LuMoO₄ [No. 15], zirconium atom occupying a lutetium lattice site, 1 out of 4
functional: HSE06 hybrid DFT
total magnetization of the cell: 5 Bohr magnetons
largest single-site spin moment (m_max): 0.987 Bohr magnetons

Ba3SiO5 [I4/mcm], Re substituting for Si, 1 in 4
functional: rev-vdW-DF2
total magnetization of the cell: 1.003 Bohr magnetons
largest single-site spin moment (m_max): 0.603 Bohr magnetons

ScMnAlS₄ [No. 74], neutral scandium-on-manganese antisite, simulation box of 28 atoms
functional: DFT-LDA
remark: doubtful: the moment doesn't fit the electron count, so bands are partly filled on this k-mesh
total magnetization of the cell: 4.793 Bohr magnetons
largest single-site spin moment (m_max): 4.322 Bohr magnetons

Cu₂FeGeSe₄ [No. 42], bismuth atom occupying a germanium lattice site, 1 out of 4
functional: HSE06 hybrid DFT
total magnetization of the cell: 0.004 Bohr magnetons
largest single-site spin moment (m_max): 3.455 Bohr magnetons

WMo3S2Se6 [Pm], Ta substituting for Mo (site 2 of 3), 1 in 6
functional: HSE06 hybrid DFT
remark: doubtful
total magnetization of the cell: 0.500 Bohr magnetons
largest single-site spin moment (m_max): 0.086 Bohr magnetons

Sc₃InAl₂N₆ [No. 164], neutral vacancy on the aluminum sublattice, simulation box of 48 atoms
functional: vdW-DF-cx
remark: doubtful: the moment doesn't fit the electron count, so bands are partly filled on this k-mesh
total magnetization of the cell: 1.351 Bohr magnetons
largest single-site spin moment (m_max): 0.202 Bohr magnetons

In3AlAs4 [Cm], neutral In vacancy (site 2 of 6), 48-atom cell
functional: r2SCAN meta-GGA
remark: doubtful: the moment doesn't fit the electron count, so bands are partly filled on this k-mesh
total magnetization of the cell: 0.555 Bohr magnetons
largest single-site spin moment (m_max): 0.130 Bohr magnetons

SrSeO₃ (strontium selenite) [No. 62], antimony atom occupying a selenium lattice site, 25% Sb-doped
functional: DFT (PBEsol)
remark: doubtful
total magnetization of the cell: 0.200 Bohr magnetons
largest single-site spin moment (m_max): 0.037 Bohr magnetons